First-principles data

AgSb2Br12 (No. 2), +2.4% biaxial strain in the (001) plane
functional: r²SCAN+D3(BJ)
mean density of states in a window of roughly ±0.4 eV centred on E_F: 0.381 states/eV per atom
total energy per atom referenced to zero strain: 2.523 meV/atom
mean in-plane stress (negative in compression): 0.541 GPa

Pb3Ag2Zn2P4 (No. 164)
functional: AM05
mean density of states in a window of roughly ±0.4 eV centred on E_F: 0.178 states/eV per atom

ZrVFe3Co (No. 160), on the lattice of ZrNbFe3Co
functional: DFT (PBEsol)
remark: doubtful
mean density of states in a window of roughly ±0.4 eV centred on E_F: 1.287 states/eV per atom
maximum spin magnetic moment on a single atom: 1.514 μB

tongbaite (chrome carbide), at 4.5 GPa
functional: rev-vdW-DF2
mean density of states in a window of roughly ±0.4 eV centred on E_F: 0.700 states/eV per atom

SrY2S3 (No. 164), P3m1 order with 17% unlike pairs
functional: DFT (PBEsol)
remark: doubtful: a label or description may not fit the structure that was computed
mean density of states in a window of roughly ±0.4 eV centred on E_F: 0.330 states/eV per atom
energy difference ΔE with respect to the P-3m1 arrangement having 33% dissimilar-atom pairs: 7.454 meV/atom

NbWSe5 (P21/m)
functional: GFN1-xTB (tight binding)
mean density of states in a window of roughly ±0.4 eV centred on E_F: 0.445 states/eV per atom

Cd5MnPt6 (No. 71)
functional: DFT (PBEsol)
mean density of states in a window of roughly ±0.4 eV centred on E_F: 0.298 states/eV per atom
DOS spin polarization near E_F: -0.74 %
shear modulus (VRH average): 59.05 GPa
E_VRH: 158.9 GPa
maximum spin magnetic moment on a single atom: 3.933 μB
Poisson's ratio (Hill): 0.346

Y10CdAg (I4/mmm)
functional: DFT (r2SCAN)
mean density of states in a window of roughly ±0.4 eV centred on E_F: 1.435 states/eV per atom